DFT results

formula & case & functional & remark & σ$_{DW}$ [mJ/m²] & barrier for the whole wall to move one step, with oxygen staying in its cation tetrahedron [mJ/m²] \\
\hline
(100)-oriented 180° domain boundary in polar orthorhombic Hf$_{0.5}$Zr$_{0.5}$O$_2$, space group Pca2_1 & with the tetragonal pattern kept and the polar layers in register, cations ordered in planes that alternate along b & HSE06 on r2SCAN+rVV10 geometries & not checked against measurements & 193.9 & 98.0 \\